{"formula": "L21 Zr2TiAl(111) surface", "case": "terminated by Zr over Al", "xc": "r²SCAN", "vacuum work function [eV]": 2.98}
{"formula": "ThAgIn", "sg": "P6_3/mmc", "case": "Ag/In site exchange, charge: 0", "xc": "r²SCAN", "antisite pair formation energy (nearby sites) [eV]": 0.11}
{"formula": "Zn4SeS3", "sg": "P-43m", "case": "neutral Se vacancy, Se-rich", "xc": "r²SCAN", "defect formation energy [eV]": 3.85}
{"formula": "MAX-phase Zr2InN", "case": "V_In^×, In-rich", "xc": "r²SCAN", "defect formation energy without geometry optimisation [eV]": 2.76}
{"formula": "BaZnAsF(100) surface", "sg": "P4/nmm", "case": "terminated by BaZnAsF over BaZnAsF", "xc": "r²SCAN", "surface relaxation Δz of the outer Ba atoms (relative to the slab center, outward positive) [Å]": -0.07, "surface relaxation Δz of the outer Zn atoms (relative to the slab center, outward positive) [Å]": -0.40, "surface relaxation Δz of the outer As atoms (relative to the slab center, outward positive) [Å]": 0.05, "surface relaxation Δz of the outer F atoms (relative to the slab center, outward positive) [Å]": 0.14}
{"formula": "C17H17NO4Zn", "sg": "C2", "case": "V_N", "xc": "r2SCAN+rVV10 with HSE06 band edges", "(0/+) donor level above the valence band [eV]": 0.72, "(0/+) donor level below the conduction band [eV]": 4.43, "(−/0) acceptor level above the valence band [eV]": 3.63, "(−/0) acceptor level below the conduction band [eV]": 1.51}
{"formula": "ScVO4", "sg": "Cmcm", "case": "Vac_V", "xc": "HSE06", "remark": "further charges may be stable", "(+/2+) double donor level above the valence band [eV]": 1.75, "(+/2+) double donor level below the conduction band [eV]": 2.88, "(0/+) donor level above the valence band [eV]": 1.93, "(0/+) donor level below the conduction band [eV]": 2.70, "(−/0) acceptor level above the valence band [eV]": 2.82, "(−/0) acceptor level below the conduction band [eV]": 1.81}
{"formula": "LaBi3O4I4", "sg": "Amm2", "xc": "r2SCAN+rVV10", "monolayer thickness t (top to bottom atomic plane) [Å]": 6.18, "monolayer strain on release from the crystal [%]": -0.2, "centre-to-centre layer separation in the crystal [Å]": 9.24, "shortest interlayer contact [Å]": 4.20}